Simulation summary

- monoclinic hafnium(IV) oxide in P21/c, monoclinic, point defect Zr_Hf, uncharged: HSE06 hybrid DFT minimum zirconium–oxygen separation r_min 2.04 Å, k_stretch(Zr–O) for the nearest O 7.1 eV/Å², distance between Zr and its 2nd closest neighboring O atom 2.05 Å, k_stretch(Zr–O) for the 2nd closest O atom to Zr 6.3 eV/Å², distance from Zr to each of its 3rd to 4th closest O neighbors 2.14 Å, Zr–O bond-stretching force constant k (3rd–4th closest O atoms) 3.9 eV/Å²